When aqueous-phase [In(NH2OH)2(H2O)4]3+ (octahedral, singlet, ligand bound by 2 O on N, protonated at amine N ×2; ligand, in any protonation state: hydroxylamine) is calculated with ωB97M-V/SMD//B3LYP-D4 with 12 explicit outer waters, the total intrinsic atomic orbital charge on the outer waters is 0.78 e.
When [WO3(C6H4O2)(H2O)]²⁻(aq) (octahedral, singlet, ligand bound by 2 phenolic O; ligand, in any protonation state: catecholate) is calculated with ωB97M-V/SMD//B3LYP-D4 with 12 explicit outer waters, the total intrinsic atomic orbital charge on the outer waters is -0.46 e.
When [Ru(C6H4N3)(H2O)5]+ in aqueous media (octahedral, singlet, ligand bound by 1 ring N; ligand, in any protonation state: benzotriazole) is calculated with ωB97M-V/SMD//B3LYP-D4 with 12 explicit outer waters, the total intrinsic atomic orbital charge on the outer waters is 0.27 e.
We ran ωB97M-V/SMD//B3LYP-D4 with 12 explicit outer waters on [Co(CH4N2O)(H2O)5]²⁺ dissolved in water (octahedral, quartet, ligand bound by 1 carbonyl O; ligand, in any protonation state: urea) (remark: a structure keeps a stray imaginary mode) and found that its total intrinsic atomic orbital charge on the outer waters is 0.51 e.
We ran ωB97M-V/SMD//B3LYP-D4 with 12 explicit outer waters on [MoO2(C4H4O6)(OH)(H2O)]⁻(aq) (octahedral, singlet, ligand bound by 1 alcohol O and 1 carboxyl O, protonated at alcohol O and carboxyl O; ligand, in any protonation state: L-tartrate) and found that its total intrinsic atomic orbital charge on the outer waters is -0.30 e.
When [Sn(H3SiO4)(OH)3(H2O)2]⁰(aq) (octahedral, singlet, ligand bound by 1 O, protonated at O ×3; ligand, in any protonation state: silicate) is calculated with ωB97M-V/SMD//B3LYP-D4 with 12 explicit outer waters, the total intrinsic atomic orbital charge on the outer waters is 0.16 e.
When aqueous [SnCl3(OH)(H2O)2] (octahedral, singlet) is calculated with ωB97M-V/SMD//B3LYP-D4 with 12 explicit outer waters, the total intrinsic atomic orbital charge on the outer waters is 0.28 e.
We ran ωB97M-V/SMD//B3LYP-D4 with 12 explicit outer waters on aqueous [Al(NO3)(OH)(H2O)4]⁺ (octahedral, singlet, ligand bound by 1 O; ligand, in any protonation state: nitrate) and found that its total intrinsic atomic orbital charge on the outer waters is 0.44 e.